Rh(hfac)(CO)2 adsorbed on Rh(211) precovered with 5.6 Al per nm² (1.78 nm² cell, hfac: hexafluoroacetylacetonate) was studied in rev-vdW-DF2 (remark: this method missed its lab check on clean surfaces; it may split as it lands; it binds differently on the clean surface), where its change in adsorption energy from the clean surface (positive if weaker) equals -1.58 eV.
Within DFT (r2SCAN), one chlorine atom captured by a single vacancy in Ti in P63/mmc, hexagonal (Cl next to 5 Ti) (remark: rough, from a coarse k-mesh) is found to have a relaxation volume of 8.4 Å³.
The recoil ejection of WH from the surface of initially clean W(110) with 10.6 H atoms added per nm² (kick along the outward normal to the group WH as a whole with ligands that it shared with its neighbours, which has 10 W-W, 2 W-H and 2 H-W bonds to the surface and whose W lies 1.06 Å below the highest atom, 0.85 nm² cell at 0 K) was studied in r²SCAN molecular dynamics (remark: not checked against measurements), where its outward kinetic energy left to the W once it has escaped (estimated after a recoil of 11.46 eV) equals 0.36 eV and its outward kinetic energy left to the W once it has escaped (estimated after a recoil of 15.25 eV) equals 4.28 eV.
Within harmonic transition-state theory on r²SCAN+rVV10//rev-vdW-DF2, the reaction Ir(C2H4)2(Cp)* → Ir(C2H4)2* + (Cp)* on Ir(111) precovered with 7.4 O per nm² (1.61 nm² cell) (remark: the same calculation in rev-vdW-DF2 missed its lab check on clean surfaces' barriers; the barrier may be far too high, as the path may not begin at the reactant's lowest pose; any barrier to entering the layer is left out; DFT didn't follow the whole path; may be too fast, as any rise to the separated fragments isn't counted) is found to have a log10 of the reaction probability per collision from the gas (300 °C, if the layer doesn't block it) of -5.8.
Within DFT-PBEsol, the band of the Si-O stretch of O bonded to Hf and Si (mixed with the antisymmetric Hf-O stretch of O bonded to Hf and Si; the lower in wavenumber of 2 such; one mode per cell) at the reacting site before the step (O)2HfCl2* + H2O → (O)2HfCl(OH)* + HCl (earlier: HfCl4 binds at O-H and loses Cl as HCl, then the grafted group loses Cl as HCl to another O-H) on SiO2 (amorphous, surface OH: 4.1 nm⁻²) (1.5 nm² cell) (remark: not checked against measurements; one small patch, and a learned potential made the glass) is found to have an infrared intensity (per cell, field normal to the surface) of 37 km/mol.
A Ga atom (bonded to 4 O; 3.27 Å from the defect) at an O vacancy holding one H (charge +1; as H on metal; the missing O was bonded to 2 In, 1 Ga and 1 Zn; nearest metals Ga at 1.8 Å, Zn at 2.1 Å, In at 2.2 Å, In at 2.5 Å and In at 3.4 Å) in a-InGaZnO (In:Ga:Zn = 3:2:1) was studied in DFT (r2SCAN) (remark: such values missed their lab check; a learned potential made the glass), where its quadrupole coupling C_Q of ⁷¹Ga equals 11.2 MHz and its field-gradient asymmetry η equals 0.20.
An O atom (bonded to 1 In and 2 Ga; 3.84 Å from the defect) at interstitial H (charge +1; as a hydroxyl; nearest metals Ga at 2.3 Å, In at 2.6 Å, In at 2.8 Å, Ga at 3.1 Å and In at 3.2 Å) in a-InGaZnO (In:Ga:Zn = 2:1:1) was studied in DFT (r2SCAN) (remark: not checked against measurements; a learned potential made the glass; includes a lasting rearrangement of the glass; without the cell's charged background, about 0.2 eV higher per unit of positive charge; with the core hole its sign may differ), where its initial-state O 1s binding-energy shift (relative to its element's mean in the defect-free film) equals 0.34 eV and its initial-state O 1s binding-energy shift (relative to the same atom without the defect) equals 0.16 eV.
Within r²SCAN ΔSCF on r²SCAN+rVV10 geometries, an I atom (bonded to Si; accepting an H bond from O; one of 3 alike) of intact adsorbed SiI4 on a-HfO2 functionalized with OH at 6.7 groups/nm² (coverage 0.84 per nm²) (remark: not checked against measurements; one small patch, and a learned potential made the glass; at best metastable, as a reacted form is lower) is found to have a core-level I 3d5/2 binding-energy shift (relative to I bonded to Si in gaseous SiI4) of -3.23 eV, an initial-state part of the I 3d5/2 shift (relative to I bonded to Si in gaseous SiI4) of -2.07 eV and a final-state (screening) part of the I 3d5/2 shift (relative to I bonded to Si in gaseous SiI4) of -1.16 eV.
an oxygen vacancy (V_O) in the vicinity of the β-Ga2O3(-201)/amorphous Al2O3 interface (5.0 Å into the amorphous Al2O3 from interface 1) was studied in TASK (remark: one site in one model; a metastable level in HSE06; the same calculation in HSE06 missed its lab check), where its transition level above valence band of β-Ga2O3 (+1/0) equals 3.71 eV.
A surface Al atom (bonded to 3 N and F; 1.8 Å below the adsorbate-free surface's top heavy atom; one of 2 alike) beside intact adsorbed NH3 on AlN(0001) with a 3:4 ratio of adsorbed F to top-layer Al (coverage 1.00 per nm²) was studied in r²SCAN ΔSCF on r²SCAN+rVV10 geometries (remark: its lab check passed, but had no case like this; the slab has an unscreened polarization field; the slab's own field lowers the top's lines by roughly 0.55 eV against the substrate's; a bond of the surface opens), where its core-level Al 2p3/2 binding-energy shift (relative to the substrate's own line) equals 0.90 eV and its initial-state part of the Al 2p3/2 shift (relative to the substrate's own line) equals 0.60 eV.
Within ωB97M-V/SMD//B3LYP-D4, the oxidation of the Si-C bond in the SiC-or-SiCO model cluster Si(OH)2F-CH2SiH3 by H2SO5 in water (3 further explicit waters, etchant at 1 mol/L, its parts already together, multistep oxidation) (remark: this method missed its lab check) is found to have an electronic energy of the reactant complex relative to the separated reactants of -43.9 kJ/mol, an electronic energy of the first transition state relative to the separated reactants (Si-O forms and H transfer) of 10.9 kJ/mol, an electronic energy of the intermediate relative to the separated reactants (adduct) of 4.0 kJ/mol and an electronic energy of the product complex relative to the separated reactants of -364.9 kJ/mol.
Interstitial Si in MgZnSe2 in P-4m2 (an ordered alloy) was studied in r²SCAN+rVV10, where its distance from the Si atom to its nearest neighbour, Se (charge +2) equals 2.50 Å, its distance from the Si atom to its nearest neighbour, Se (charge +1) equals 2.39 Å, its distance from the Si atom to its nearest neighbour, Zn (charge 0) equals 2.25 Å and its distance from the Si atom to its nearest neighbour, Zn (charge -2) equals 2.27 Å.
Within hybrid DFT (HSE06), tetragonal (P42/nmc) Hf0.5Zr0.5O2 with Al on 6.25% of the cation sites and H on 3.12% of the anion sites (stress-free, one quasi-random Hf15Zr15Al2O62H2 cell) (remark: the same calculation in r2SCAN+rVV10 missed its lab check; the tetragonal cell is distorted, and is tetragonal only on average; the cell is held, and may deform if free; linear only in small fields; functionals disagree widely) is found to have a mean static permittivity (at fixed strain) of 25.9, a lowest principal static permittivity (at fixed strain) of 17.7, a middle principal static permittivity (at fixed strain) of 23.2 and a highest principal static permittivity (at fixed strain) of 36.8.
Within HISS, C on Al's site in alpha-Al2O3 in R-3c (net spin 0 μB at charge +1 and 1 μB at charge 0) (remark: such values missed their lab check) is found to have a relaxation energy (charge +1, from the geometry of charge 0) of 2.30 eV, a Huang Rhys factor (charge +1, from the geometry of charge 0) of 26, an effective phonon energy (charge +1, along the +1/0 configuration coordinate) of 86 meV, a relaxation energy (charge 0, from the geometry of charge +1) of 1.94 eV, a Huang Rhys factor (charge 0, from the geometry of charge +1) of 23 and an effective phonon energy (charge 0, along the +1/0 configuration coordinate) of 80 meV.
The etch step (*Ge)(*GeH)2GeBr + HBr(g) → (*GeH)2GeBr2 + *GeH (HBr breaking the Ge-Ge back bond) on Ge(110), with one H on each top Ge atom (1.36 nm² cell) was studied in transition-state theory on r²SCAN+rVV10 (remark: this method missed its lab check on barriers), where its log10 of the rate of crossing the barrier in s⁻¹ (from the gas at 1 Torr, per free site, 25 °C) equals -25.8, its log10 of the rate of crossing the barrier in s⁻¹ (from the gas at 1 Torr, per free site, 250 °C) equals -13.2, its log10 of the rate of crossing the barrier in s⁻¹ (from the gas at 1 Torr, per free site, 600 °C) equals -6.3, its log10 of the rate constant of crossing the barrier in s⁻¹ (from the adsorbed state, 25 °C) equals -19.4 and its log10 of the rate constant of crossing the barrier in s⁻¹ (from the adsorbed state, 250 °C) equals -5.5.
An O atom (bonded to 1 In and 2 Ga; 2.83 Å from the defect) at interstitial H (charge -1; as a hydroxyl; nearest metals Ga at 2.5 Å, Ga at 2.5 Å, Ga at 2.6 Å, Ga at 2.6 Å and Ga at 2.9 Å) in indium gallium oxide (amorphous, 1 In per 5 Ga) was studied in DFT (r2SCAN) (remark: not checked against measurements; a learned potential made the glass; metals trap two of the electrons, and in HSE06 such forms are almost never as stable as charge +1; includes a lasting rearrangement of the glass; without the cell's charged background, about 0.2 eV higher per unit of positive charge; with the core hole its sign may differ), where its initial-state O 1s binding-energy shift (relative to its element's mean in the defect-free film) equals 0.35 eV and its initial-state O 1s binding-energy shift (relative to the same atom without the defect) equals -0.09 eV.
The reaction O-H* + SiH2Cl2 → O-SiH2Cl* + HCl (first ligand exchange) on hydroxylated monoclinic ZrO2(-111) with 4.5 bridging OH/nm² (1.33 nm² cell) was studied in RPBE//r²SCAN+rVV10 (remark: not checked against measurements), where its adsorption energy before reaction (negative if bound) equals -0.32 eV and its reaction energy (from the separated reactants to the separated products) equals -0.10 eV.
Within DFT (r2SCAN), polar orthorhombic HfO2 (space group 29) with cation-site Ba at 6.25% and compensating O vacancies on 3.12% of the O sublattice ((111) film at +2% biaxial strain, one quasi-random Hf30Ba2O62 cell, single domain, axis 1 the long one and 3 along the polarization as counted from fluorite) (remark: not checked against measurements; the polar phase is strongly distorted; functionals disagree widely) is found to have a piezoelectric constant d33,f of a clamped film (along its normal) of 5.20 pm/V.
the aqueous cleavage of the Si-Si bond of Si(OH)3-SiH(SiH3)2 (a cluster model of silicon) by water (3 further explicit waters, in pure water, associative path) was studied in ωB97M-V/C-PCM//B3LYP-D4 (remark: this method missed its lab check), where its Gibbs energy of the reactant complex relative to the separated reactants (25 °C) equals 15.2 kJ/mol, its Gibbs energy of the first intermediate relative to the separated reactants (adduct, 25 °C) equals 59.7 kJ/mol, its Gibbs energy of the second transition state relative to the separated reactants (Si-Si breaks and H transfer, 25 °C) equals 92.4 kJ/mol, its Gibbs energy of the second intermediate relative to the separated reactants (with the bond broken and a new group on the center, 25 °C) equals 61.4 kJ/mol and its Gibbs energy of the product complex relative to the separated reactants (25 °C) equals -87.0 kJ/mol.
Within RPBE on r²SCAN geometries, one impact of a neutral 50 eV Ar atom on bare Ru(0001) (incident along the normal, on a line that passes 1.49 Å from Ru at the top and 1.54 Å from Ru at the top, slab at 0 K, at the moment of the greatest force on the projectile) (remark: not checked against measurements; one trajectory, not a mean) is found to have a potential energy (relative to the slab at rest and the projectile far away) of 22.39 eV.
The reaction Si-O + HCl → Si-Cl + H-O of one molecule with one Si-O bond in BSG oxide with a 4:15 B-to-Si atomic ratio (simulation cell Si30B8O72) (at one 1.63 Å bond picked for a low product, with the attacked Si bonded to 4 O, and the leaving O to 1 B and 1 Si at an angle of 137° to the bond) was studied in r²SCAN+rVV10 (remark: the glass is a bond-switching model; rough, as the saddle's unstable mode wasn't resolved), where its zero-point correction to the transition-state energy (relative to the free gas and the empty glass) equals 0.03 eV.
Within r²SCAN+rVV10, the band of the Si-Si stretch of SiH2 bonded to two Si (mixed with the Si-Si stretch of SiH3 bonded to Si; one mode per cell) at the reacting site after the step Si2H6(g) → Si2H5* + H* (at the two atoms of one dimer (bare Si and bare Si)) on Si(001)-2×1 with all other surface sites capped by H (2.4 nm² cell) (remark: the product may have lower forms) is found to have a mean length of the stretching bonds of 2.351 Å, a Cartesian force constant between the bond's two atoms (along the bond) of 8.4 eV/Å² and a share of the named motion in the band of 49 %.
Within RPBE, C diffusion along the Σ5 (001) twist grain boundary in bcc Mo (remark: the same calculation in r2SCAN missed its lab check) is found to have a migration barrier of the interstitial C (along [310]) of 1.81 eV and a migration barrier of the interstitial C (along [-130]) of 1.81 eV.
Within RPBE//rev-vdW-DF2, SiH3N(CH3)2* dissociation into SiH2N(CH3)2* and H* on Si-terminated TaSi2(10-12) with 6.5 preadsorbed I atoms per nm² (1.53 nm² cell) (remark: the surface itself rearranges; the search may have missed a lower arrangement of the layer; it binds differently on the clean surface) is found to have an energy of the transition state less that on the clean surface, both relative to the gas of 3.69 eV.